DFT results

crystal, space group, case, functional, remark, result
interstitial La in amorphous W39Si23N38, -, "largest interstitial voids as initial sites, relaxed, arithmetic mean over sites", RPBE on r2SCAN geometries, "the same calculation in r2SCAN missed its lab check; a learned potential made the glass; the glass settled further at some sites; some hops end in hardly any well; an estimate, as the glass settled further at some sites; single hops understate the barrier to diffusion", "E_sol(TS) of the lowest-barrier hop, ref. bulk La 1.49 eV"
clean Rh(100) surface after uptake of 3.5 N atoms/nm², -, "removal of one surface atom as Rh(g), surface area of 1.15 nm² per cell", RPBE//r2SCAN+rVV10, not checked against measurements; an upper bound, "minimum removal energy over the sites sampled, any ligands coming from the surface 5.34 eV"
wurtzite GaN, P63mc, "Zn on Ga's site next to interstitial F, charge 0, atom: F with 1 N at 1.53 Å and 1 Zn at 1.94 Å, part of the defect", HSE06 ΔSCF on r2SCAN geometries, "such values missed their lab check, which had only other elements", F 1s core-level binding energy shift relative to substitutional F on the N site in charge state +2 -0.83 eV
CH2 adsorbed on Si-terminated CoSi2(111) precovered with 5.4 N per nm², -, 1.12 nm² cell, rev-vdW-DF2, the surface itself rearranges; the layer rearranges into a lower form than its reference; may include a further rebuilding of the surface; the layer is metastable, adsorbate net charge from Bader charge analysis -0.88 e; adsorption-induced work function change -0.09 eV; upper end of the adsorbate's harmonic vibrational spectrum 3061 1/cm
cubic Al, Fm-3m, "Lomer dislocation, Burgers vector 1/2⟨110⟩, line along ⟨110⟩, glide plane (001), core structure: compact, dipole array with cores 42 Å apart", DFT (PBEsol), not checked against measurements; the shear moduli aren't converged, core energy for a core radius of one Burgers vector 0.197 eV/Å
sulfur-substituted Zn0.67Mg0.33O in the wurtzite structure at an anion-site concentration of 4.17%, -, "zero stress, single Zn32Mg16O46S2 SQS, homogeneous polarization switching via the nonpolar h-BN-like phase", DFT (PBEsol), the same calculation in r2SCAN+rVV10 missed its lab check; real films switch at far lower fields, "intrinsic switching field from the maximum slope of the energy path, forward 12.6 MV/cm; intrinsic coercive field from max. dE/dP along the path, backward switching 11.8 MV/cm"
MgO, -, "sulfur replacing oxygen (SO), charge +3, spin 1/2, about C1 symmetry, nucleus: O with 6 Mg at 2.09 to 2.18 Å, 3.14 Å from the atom with the most spin", r2SCAN on HSE06 geometries, this charge is never the stable one; in a test radical the isotropic part was over 25% off the all-electron value, ¹⁷O A_iso -3.16 MHz; electron–nuclear dipolar coupling constant T for ¹⁷O (A∥ = A_iso + 2T) -4.19 MHz
amorphous In2O3, -, "O atom (bonded to 4 In at 2.14 to 2.32 Å), undefected host, quenched structure no. 7", LAK on r2SCAN geometries, such values missed their lab check; a learned potential made the glass, ¹⁷O NMR quadrupolar coupling parameter C_Q 2.25 MHz
β-Ga2O3, -, "lithium replacing gallium (LiGa), charge -1, spin 1/2, on the Ga site with 4 O at a mean 1.84 Å, about Cs symmetry, nucleus: Li with 4 O at 1.83 to 2.03 Å, part of the defect, 2.03 Å from the atom with the most spin", PBEsol on HSE06 geometries, -, isotropic HFCC of ⁷Li -2.97 MHz; axial component b of the ⁷Li hyperfine tensor (A∥ = A_iso + 2b) 1.73 MHz; C_Q(⁷Li) -0.11 MHz; spin density integrated over the atom's Voronoi cell -0.003 electrons
pristine rutile GeO2(110), -, "reaction Ge* + 4 Hhfac(g) → Ge vacancy holding 4 H + Ge(hfac)4(g) at a top Ge atom (originally bonded to 5 O), surface area of 1.43 nm² per cell", HSE06-D3(BJ)//r2SCAN+rVV10, r2SCAN+rVV10 missed its lab check on which materials etch; sensitive to the slab's thickness, overall reaction energy per atom removed -0.60 eV
baddeleyite-type HfO2, -, "tantalum replacing hafnium neighboring the hydrogen interstitial (Ta_Hf–H_i), charge -1, spin 1/2, about C1 symmetry, nucleus: Hf with 7 O at 2.06 to 2.23 Å, 3.95 Å from the atom with the most spin", HSE06 hybrid DFT, hardly checked against measurements for such a metal; the isotropic part lacks core polarization, ¹⁷⁷Hf A-tensor eigenvalue of smallest magnitude 6.02 MHz; ¹⁷⁷Hf principal hyperfine coupling constant (middle by magnitude) 6.26 MHz; ¹⁷⁷Hf principal hyperfine coupling constant (largest in magnitude) 7.36 MHz
Ta(CH3)3Cl2 adsorbed on Al-terminated Al3Ta(110) with 17.2 × 10¹⁴ atoms/cm² of predeposited Al, -, in-plane cell area 1.4 nm², rev-vdW-DF2, this method missed its lab check on clean surfaces; it binds differently on the clean surface, adsorption energy penalty vs. the clean surface (positive = weaker binding) 0.07 eV